gas-phase reaction BF2(OH) → BF2 + OH; ωB97M(2)//PBE0-D3(BJ) (remark: not checked against measurements); BDE at 298 K: 628.7 kJ mol⁻¹
gas-phase reaction Ni(CO)3(PMe3) → Ni(CO)2(PMe3) + CO; CCSD(T)//PBE0-D3(BJ) (remark: the program warned about an electronic state); BDE at 298 K: 136.9 kJ mol⁻¹
gas-phase reaction AuCl(PF3) → AuCl + PF3; ωB97M-V//PBE0-D3(BJ) (remark: this method missed its lab check); BDE at 298 K: 208.7 kJ mol⁻¹; reaction Gibbs energy, ΔrG, at T = 298 K and p = 1 bar: 161 kJ mol⁻¹; reaction Gibbs energy, ΔrG, at T = 500 K and p = 1 bar: 127 kJ mol⁻¹; reaction Gibbs energy, ΔrG, at T = 700 K and p = 1 bar: 94 kJ mol⁻¹
the gas-phase reaction ZnCl2(thf) → ZnCl2 + THF, thf: tetrahydrofuran; CCSD(T)//PBE0-D3(BJ) (remark: not checked against measurements); BDE at 298 K: 87.2 kJ mol⁻¹
the gas-phase reaction SiF3(OtBu) → SiF2(OtBu) + F; r²SCAN-D4//PBE0-D3(BJ); BDE at 298 K: 667.4 kJ mol⁻¹
gas-phase reaction GaMe3(C2H4) → GaMe3 + C2H4; r²SCAN-D4//PBE0-D3(BJ) (remark: this method missed its lab check; a ligand is only loosely held); BDE at 298 K: 25.2 kJ mol⁻¹
gas-phase reaction ZnMe → Zn + Me; ωB97M(2)//PBE0-D3(BJ); BDE at 298 K: 72.2 kJ mol⁻¹
the gas-phase reaction ScCl3(PMe3) → ScCl3 + PMe3; ωB97M(2)//PBE0-D3(BJ) (remark: not checked against measurements); BDE at 298 K: 153.2 kJ mol⁻¹
the gas-phase reaction RuI3 → RuI2 + I; r²SCAN-D4//PBE0-D3(BJ) (remark: not checked against measurements; spin-orbit coupling is treated only roughly); BDE at 298 K: 192.5 kJ mol⁻¹
gas-phase reaction SiCl4(OH2) → SiCl4 + H2O; r²SCAN-D4//PBE0-D3(BJ) (remark: not checked against measurements; a ligand is only loosely held); BDE at 298 K: 4.0 kJ mol⁻¹
the gas-phase reaction Hf(OMe)4(NHMe2) → Hf(OMe)4 + HNMe2; ωB97M(2)//PBE0-D3(BJ) (remark: not checked against measurements); BDE at 298 K: 78.8 kJ mol⁻¹
gas-phase reaction ZrCp(NEt2)3 → ZrCp(NEt2)2 + NEt2; ωB97M(2)//PBE0-D3(BJ) (remark: not checked against measurements); BDE at 298 K: 346.0 kJ mol⁻¹